{"compound": "Li2Se2Sr", "space_group": "P-3m1", "method": "DFT (PBEsol)", "elastic Debye temperature θD [K]": 311.1}
{"compound": "ordered PtGe0.5Sn0.5", "space_group": "Pmmn", "method": "DFT (PBEsol)", "elastic Debye temperature θD [K]": 245.8}
{"compound": "AcNaPo2", "space_group": "R-3m", "method": "DFT (PBEsol)", "elastic Debye temperature θD [K]": 133.6}
{"compound": "Mo4Si3W2", "space_group": "C2", "method": "PET-OMat-S (machine-learned potential)", "elastic Debye temperature θD [K]": 279.0}
{"compound": "Ca2CdSbBr3", "space_group": "P4/mmm", "method": "DFT (PBEsol)", "elastic Debye temperature θD [K]": 218.1}
{"compound": "Hf3In5", "space_group": "Cmmm", "method": "PET-OMAD-S (machine-learned potential)", "elastic Debye temperature θD [K]": 237.4}
{"compound": "Ga3In3P2Sb4", "space_group": "C222", "method": "MACE-MPA-0+D3(BJ) (machine-learned potential)", "elastic Debye temperature θD [K]": 227.9}
{"compound": "Al3La3Si", "space_group": "Imm2", "method": "DFT (PBEsol)", "elastic Debye temperature θD [K]": 273.9}
{"compound": "V5Al", "space_group": "Cmmm", "method": "DFT (PBEsol)", "elastic Debye temperature θD [K]": 468.2}
{"compound": "Mg2OS4Zn3", "space_group": "C2", "method": "hybrid DFT (HSE06)", "elastic Debye temperature θD [K]": 374.4}
{"compound": "ordered BeSiAs1.5P0.5", "space_group": "C2", "method": "hybrid DFT (HSE06)", "elastic Debye temperature θD [K]": 528.9}
{"compound": "Sc8Te3S", "space_group": "I4mm", "method": "PET-MAD-S 1.6 (machine-learned potential)", "elastic Debye temperature θD [K]": 277.4}
{"compound": "ordered NaLiMg0.5Zn0.5Te2", "space_group": "Cm", "method": "PBE0", "elastic Debye temperature θD [K]": 201.0}
{"compound": "AgCu9", "space_group": "C2/m", "method": "DFT (PBEsol)", "elastic Debye temperature θD [K]": 352.2}
{"compound": "Ga5N6Sc", "space_group": "C2/m", "method": "PET-MAD-S 1.6 (machine-learned potential)", "elastic Debye temperature θD [K]": 699.9}
{"compound": "ordered Na0.5Li0.5BC", "space_group": "Pmm2", "method": "DFT (r2SCAN)", "elastic Debye temperature θD [K]": 1088}